Calculated properties

Calculations on an O atom (bonded to 1 In and 2 Ga; 2.93 Å from the defect) at interstitial H (charge +1; as a hydroxyl; nearest metals Ga at 2.3 Å, Zn at 2.5 Å, Ga at 2.7 Å, In at 2.7 Å and Ga at 3.0 Å) in amorphous In-Ga-Zn-O (In:Ga:Zn = 3:2:1) with LAK on r2SCAN geometries (remark: such values missed their lab check; a learned potential made the glass) yield a ¹⁷O quadrupole coupling C_Q (eQV_zz/h) of 4.68 MHz.
Calculations on CH3OH adsorbed on Ir(100) with rev-vdW-DF2 (remark: this method missed its lab check) yield an adsorption energy E_ads (negative = bound) of -0.76 eV and an energy of formation from CH4(g), H2O(g) and H2(g) of 0.42 eV.
Calculations on the reaction F* + H* → HF(g) (recombinative desorption) at the two atoms of one dimer (Si-F and Si-H) on otherwise Cl-covered Si(001)-2×1 (2.36 nm² cell) with transition-state theory on HSE06-D3(BJ)//r2SCAN+rVV10 with a CCSD(T) cluster correction (remark: r2SCAN+rVV10 missed its lab check on barriers; the products lie above the transition state; the saddle may be that of another motion) yield a decimal log of the per-second rate constant for surmounting the reaction barrier at 400 °C of -7.6, a decimal log of the per-second rate constant for surmounting the reaction barrier at 600 °C of -2.5, a decimal log of the per-second rate constant for surmounting the reaction barrier at 800 °C of 0.6 and a decimal log of the per-second rate constant for surmounting the reaction barrier at 1000 °C of 2.8.
With r2SCAN+rVV10, we obtain for the band of the bend of CH bonded to two C and Ru (the 6th highest in wavenumber of 6 such; 5 modes per cell) at the reacting site after the step O-H* + RuCp2 → O-Ru(C5H5)* + CpH on hydroxylated m-HfO2(-111) surface (OH coverage: 2.3 nm⁻² terminal, 2.3 nm⁻² bridging) (A_cell = 1.3 nm²) (remark: not checked against measurements; the product may have lower forms) a per-cell infrared absorption intensity for light polarized normal to the surface of 40 km/mol.
Calculations on an In atom (bonded to 5 O and 1 H; to 6 O without the defect; 2.00 Å from the defect) at an O vacancy with one H 2.6 Å away (charge -1; as H on metal; the missing O was bonded to 3 In and 1 Ga; the metals nearest to the vacant site are In at 1.7 Å, Ga at 2.2 Å, In at 2.2 Å, Ga at 2.5 Å and Ga at 3.5 Å) in a-In-Ga-O (cation ratio In:Ga = 2:1) with HSE06 on r2SCAN geometries (remark: such values missed their lab check, which had only other elements; a learned potential made the glass; metals trap two of the electrons, and in HSE06 such forms are almost never as stable as charge +1) yield a ¹¹⁵In nuclear quadrupole coupling constant (C_Q) of 275 MHz.
With LAK ΔSCF on r2SCAN geometries, we obtain for an O atom (neighbours Ga at 1.88 Å (which has 4 O), Ga at 2.09 Å (5 O), In at 2.15 Å (5 O)) in amorphous In-Ga-Zn-O (In:Ga:Zn = 3:1:1) (quenched, defect-free, sample ID 6) (remark: not checked against measurements; a learned potential made the glass) a XPS chemical shift ΔE_b of the O 1s level relative to its mean in the defect-free film of -0.31 eV.
Calculations on gaseous GeH3(hmds) (name: (bis(trimethylsilyl)amino)germane) with B2GP-PLYP-D3(BJ)//ωB97X-D3(BJ) (remark: not checked against measurements) yield a vertical ionization energy of 8.63 eV and an AIE of 8.09 eV.
Calculations on F on C's site at the C core of the Lomer edge dislocation in SiC in F-43m (Burgers vector 1/2⟨110⟩, line along ⟨110⟩, glide plane (001), core structure: 5/7 ring, one defect per 12.3 Å of line) with r2SCAN meta-GGA (remark: an electronic state is unsure; the crystal between the cell's cores is strongly sheared) yield a F nearest-neighbour distance at the dislocation core (q = +1) of 1.63 Å, a Löwdin atomic charge of F at the dislocation core (defect charge state +1) of -0.47 e, a separation between the most favourable binding site and the centre of the dislocation core in charge state +1 of 3.1 Å and a percentage excess in Voronoi volume, in the pristine core, at its preferred site in charge state +1 of 5.2 %.
Calculations on near-interface N_O in a-SiO2/a-InGaZnO4 (model 2) (within non-crystalline InGaZnO4, 3.5 Å from interface no. 2) with HISS (remark: one site in one model; the same calculation in HSE06 missed its lab check) yield a thermodynamic transition level ε(0/-1) relative to the valence band maximum of amorphous InGaZnO4 of 2.24 eV.
With r2SCAN+rVV10//rev-vdW-DF2, we obtain for the reaction Ru(C2H5)Cp(CO)2* + O* → Ru(CH3CH)Cp(CO)2* + OH* on Ru(10-15) precovered with 5.9 O per nm² (lateral cell area: 1.69 nm²) (remark: the same calculation in rev-vdW-DF2 missed its lab check on clean surfaces' barriers; the layer rearranges into a higher form than its reference, and a lower one may exist; the search may have missed a lower arrangement of the layer) an activation barrier from reactants adsorbed at infinite separation of 1.21 eV.
With PW6B95-D3(BJ) on a saddle from the learned potential OrbMol-v2, we obtain for RuCl4 + HBr → RuBrCl3 + HCl (gas-phase protonolysis) (remark: not checked against measurements; DFT didn't confirm this saddle; a ground state's spin is unsure) a singlet transition-state energy without ZPE relative to the free reactants of 40.8 kJ mol⁻¹.
With r2SCAN meta-GGA, we obtain for Mo on the Co site at the CSL interface between Si-terminated CoSi2(111) and Ta-terminated TaN(0001) in the WC structure (one solute per 0.86 nm² of interface, lattice-matched at 7:12 surface cells with a 10.9° twist, mismatch strain of -2.2% and -2.2% taken up by TaN) (remark: not checked against measurements; an idealized interface, with no sites tried inside the TaN) a segregation energy from its most stable form, off the lattice sites beside an empty Co site, in bulk CoSi2 (negative if bound) (most stable site) of -1.50 eV.
With HSE06 on r2SCAN geometries, we obtain for an O atom (bonded to 4 In at 2.14 to 2.39 Å) in a-In-Zn-O (cation ratio In:Zn = 5:1) (quenched, defect-free, sample ID 5) (remark: such values missed their lab check; a learned potential made the glass) a ¹⁷O quadrupole coupling C_Q (eQV_zz/h) of 1.30 MHz.
Calculations on a neutral N atom on As's site in clean InAs(110) (1.57 nm² cell) with r2SCAN+rVV10 yield a Bader atomic charge of N in layer 1 of -1.44 e, a N Bader charge, second atomic layer of -1.45 e, a N Bader charge, third atomic layer of -1.44 e, a Bader atomic charge of N in the fourth atomic layer from the surface of -1.44 e and a Bader charge of N in the sixth atomic layer of -1.44 e.
With HISS, we obtain for a defect pair of gallium-site iron and a vacancy on the nitrogen sublattice in wurtzite gallium(III) nitride in P6_3mc, no. 186 (M_tot = 5 μ_B at q = +1, M_tot = 4 μ_B at q = 0) (remark: such values missed their lab check) a luminescence band width at 0 K for capture of an electron by the defect with charge +1 of 0.40 eV and an emission FWHM at 0 K for hole capture in charge state 0 of 0.40 eV.
Calculations on a vacancy of Zr in ZrSiO4 in I41/amd (net spin 1 μB at charge -1 and 0 μB at charge -2) with r2SCAN meta-GGA (remark: one charge is never the lowest (negative U); this method missed its lab check) yield an ε(−2/−1) − E_v of 0.75 eV and an E_c − ε(−2/−1) of 4.48 eV.
With r2SCAN meta-GGA, we obtain for brittle cleavage parallel to the (100) crystallographic plane of vanadium trialuminide (VAl3) in I4/mmm, no. 139 (tetragonal D0_22-ordered, space group I4/mmm (No. 139)) (remark: this method missed its lab check; r2SCAN probably overstates the clean faces' magnetism; leaves out plastic flow and lattice trapping) a Griffith fracture toughness K_Ic (min. over crack front orientations) of 1.01 MPa m^0.5 and a mode I critical stress intensity factor from the Griffith criterion, maximized over crack-front directions of 1.02 MPa m^0.5.
Calculations on the ligand transfer F* + SiFCl3 → Cl* + SiF2Cl2, which hands Cl to a top Al atom (originally bonded to 3 O and 3 F) on fluorinated α-Al2O3(0001), with 15.3 F per nm² (1.37 nm² cell) with r2SCAN+rVV10 (remark: a surface atom is also pulled from its site; the product has a lower form) yield a ΔZPE of reaction (separated reactants → separated products) of 0.00 eV.
Calculations on the ligand transfer O* + CH3COCl → O-CO(CH3)* + Cl*, which hands Cl to a top Mg atom (originally bonded to 5 O) on clean (100) surface of MgO (A = 1.41 nm² per surface cell) with RPBE//r2SCAN+rVV10 (remark: not checked against measurements) yield an intrinsic activation energy (relative to the adsorbed reactant) of 0.30 eV, a transition-state energy relative to the separated reactants of 0.57 eV, a reverse activation energy of 1.02 eV and an overall activation barrier (maximum energy increase from any state to a subsequent one) of 0.57 eV.
Calculations on molybdenum(IV) sulfide (MoS2) in P6_3/mmc, no. 194 (2H polytype, pure shear stress on the (10-10) plane in the [-12-10] direction) with HSE06 on r2SCAN+rVV10 geometries (remark: past the first instability in r2SCAN+rVV10; on a coarse k-mesh that may miss the band edges) yield a band gap at the r2SCAN+rVV10 ideal strength of 1.15 eV.
With HSE06 hybrid DFT, we obtain for tellurium-site erbium in alpha-tellurium(IV) oxide in P4_12_12, no. 92 (remark: a charge may not be stable; the host's gap may be too narrow; not checked against measurements; 4f levels left out) an ε(+2/+3) − E_v of 0.22 eV and an E_c − ε(+2/+3) of 3.98 eV.
With rev-vdW-DF2, we obtain for an ordered monolayer of the carboxylic acid C7H6O2 (R-COOH → RCOO* + ½ H2, R = phenyl) on clean Cu(110) (4.46 molecules/nm², 2 per cell) (remark: this kind of calculation missed its lab check; such changes were mostly too negative; a thicker slab binds a little more weakly) a work-function modification Δϕ due to the coating of -0.52 eV.
Calculations on pyridine adsorbed on β-Si3N4(0001) with 6.0 Si-H and 6.0 NH per nm² (associative (non-dissociative) adsorption at 0.67 nm⁻²) with r2SCAN+rVV10 yield a total Bader charge summed over the adsorbate atoms, net of nuclear charge of 0.01 e and a vacuum energy level shift on adsorption of -0.37 eV.
Calculations on a free-standing 1.05 nm diameter [100] nanowire of Al3Hf in I4/mmm (D022 structure, 20 atoms per repeat, as Al15Hf5) with r2SCAN meta-GGA (remark: partly reconstructed from the ideal cut) yield a mean change in bond length after relaxation, relative to the as-cut structure of -2.0 % and a greatest width of the nanowire between atomic centres of 9.7 Å.